FeCo2Pt intermetallic (Pmmm, No. 47), (110) slab, thickness t = 6.3 Å by DFT (PBEsol) → work function φ 5.2 eV